DFT-LDA predicts that Ge substituting for Si (next to 2 Fe and 7 Zr) in Zr3Fe2Si3 [Cmcm, orthorhombic] (substitution level 1/18) (remark: doubtful: it includes the strain energy of another functional's geometry) has a substitutional energy of 0.20 eV.